With PET-OMAD-S (machine-learned potential), we obtain for trigonal Cd₂Zn₄S₃Se₃ [#156] a volume of 22.5 Å³ per atom.
Calculations on cubic Sr₂Si with PBEsol (remark: without LO-TO splitting) yield a highest zone-center phonon of 180 cm⁻¹.